According to WC, MnFeCo3Ni3 (space group R-3m, no. 166) has an E_f of -0.02 eV/atom. At the optB88-vdW level, PtCoSi (space group F-43m, no. 216) (remark: doubtful: it includes the strain energy of another functional's geometry) shows an E_f of -0.43 eV/atom. According to r2SCAN+SOC, ScGaTe3 (space group P3m1, no. 156) (remark: doubtful: it includes the strain energy of another functional's geometry) has an E_f of -0.61 eV/atom. According to SevenNet-l3i5 (machine-learned potential), Hf3CrN4 (space group Pm-3m, no. 221) has an E_f of -1.44 eV/atom. At the PBE level, a 2D slab of ZnGeI4 shows an E_f of -0.58 eV/atom. According to LDA, MoSeTe (space group P3m1, no. 156) has an E_f of -0.32 eV/atom. At the PW91 level, Y3Sc4N7 (space group C2/m) (remark: doubtful: it includes the strain energy of another functional's geometry) shows an E_f of -1.83 eV/atom. According to PET-OMat-S (machine-learned potential), Fe2CoPdNi4 (space group Pmmm) has an E_f of -0.05 eV/atom. At the PBEsol level, Ta3W3C4 (space group P3m1, no. 156) (remark: doubtful: it includes the strain energy of another functional's geometry) shows an E_f of -0.28 eV/atom. According to rev-vdW-DF2, ordered MoS0.5Se0.25Te1.25 (space group P3m1, no. 156) has an E_f of -0.45 eV/atom. At the r²SCAN level, RuNiSi2 (space group P4/mmm, no. 123) shows an E_f of -0.43 eV/atom. At the r2SCAN+D4 level, Sb2Te3 (space group R-3m, no. 166) shows an E_f of -0.13 eV/atom. As measured, it has a formation enthalpy of -56.49 kJ/mol (273 K, metal solution calorimetry). According to SevenNet-0 (machine-learned potential), Sn2Sb2O5 (space group P-3m1) (remark: doubtful: it includes the strain energy of another functional's geometry) has an E_f of -0.89 eV/atom. At the PBE level, Sr2Zr2Ir4Ga (space group C2/m) shows an E_f of -0.47 eV/atom. According to PBE, WC-type MoN (space group P-6m2) has an E_f of -0.53 eV/atom. As measured, MoN (phase not stated) has a formation enthalpy of -17 kcal/mol. According to AM05, ordered Cs0.5Rb0.5Br (space group P4/mmm, no. 123) has an E_f of -1.76 eV/atom. At the PBE level, ordered Hf0.4Zr0.6O2 (space group R-3m, no. 166) shows an E_f of -3.42 eV/atom. According to PBE, LiHTa2O6 (space group R3, no. 146) has an E_f of -2.29 eV/atom. According to PBE, Sr2AlTaO6 (space group P4/mmm, no. 123) (remark: doubtful: it includes the strain energy of another functional's geometry) has an E_f of -3.00 eV/atom. According to PBE, hexagonal CdSe has an E_f of -0.62 eV/atom. In the lab, it shows a formation enthalpy of -136 kJ/mol, or -0.705 eV/atom (α (hexagonal), 298 K). At the r²SCAN level, Zr10AlSi6Sn (space group P-31m, no. 162) shows an E_f of -0.71 eV/atom. According to rev-vdW-DF2, HfPdSe4 (space group P2/m, no. 10) has an E_f of -0.74 eV/atom. At the TPSS level, BiSbO4 (space group Cmmm, no. 65) (remark: doubtful: it includes the strain energy of another functional's geometry) shows an E_f of -1.34 eV/atom. At the PBEsol level, olivine LiMnPO4 (remark: not the ground state) shows an E_f of -2.17 eV/atom. According to PBE, ScNb2VB4 (space group P1) (P1 order with 59% unlike pairs) has an E_f of -0.68 eV/atom. At the MACE-MPA-0 (machine-learned potential) level, TiNbRu4 (space group F-43m, no. 216) shows an E_f of -0.09 eV/atom. According to r²SCAN, MnCoNiPb (space group F-43m) (remark: doubtful: it includes the strain energy of another functional's geometry) has an E_f of 0.06 eV/atom. According to PET-OMat-S (machine-learned potential), MnFe7 (space group P2/m) has an E_f of 0.02 eV/atom. According to WC, YAlAs2 (space group P4/mmm, no. 123) has an E_f of -0.75 eV/atom. According to PBE, Ba2BiNbO6 (space group P4/mmm, no. 123) (remark: doubtful: it includes the strain energy of another functional's geometry) has an E_f of -2.31 eV/atom. At the LAK level, Cs2SiF6 (space group Fm-3m) (remark: doubtful: it includes the strain energy of another functional's geometry) shows an E_f of -3.44 eV/atom. As measured, Cs2SiF6 (Fm-3m) has a formation enthalpy of -2801 kJ/mol (298 K). At the LDA level, zavaritskite (BiOF) (space group P4/nmm, no. 129) shows an E_f of -1.87 eV/atom.